scalar-relativistic r²SCAN run on isolated Zr⁰–Ta⁰ atom pair, ΔE = E_pair − ΣE_atom, lowest electronic state identified (remark: not checked against measurements) finished: interaction energy (0.8 Å apart) = 589.6 eV, interaction energy (0.9 Å apart) = 356.0 eV, interaction energy (1 Å apart) = 216.5 eV
scalar-relativistic ωB97M-V run on isolated Mg⁰–Hf⁰ atom pair, ΔE = E_pair − ΣE_atom, lowest electronic state identified (remark: not checked against measurements; lacks spin-orbit coupling, which matters here) finished: interaction energy (0.9 Å apart) = 159.7 eV, interaction energy (1 Å apart) = 107.4 eV, interaction energy (1.1 Å apart) = 72.06 eV, interaction energy (1.2 Å apart) = 48.73 eV, interaction energy (1.3 Å apart) = 33.50 eV, interaction energy (1.4 Å apart) = 23.37 eV